Simulation summary

aqueous half-reaction [Cu(OH)(H2O)5]⁺ + H⁺ + e⁻ ⇌ [Cu(H2O)4]⁺ + 2 H2O; ωB97M-V/SMD//B3LYP-D4 with no outer waters (remark: this method missed its lab check; the method's mean absolute error on like measurements is 0.49 V); standard reduction potential vs. SHE 0.93 V
rock salt AlN with Ca on 8.33% of the cation sites and Hf on 8.33% of the cation sites, stress-free, one quasi-random Al40Ca4Hf4N48 cell; PBEsol (remark: the same calculation in r2SCAN+rVV10 missed its lab check); energy above the wurtzite phase 181.6 meV per formula unit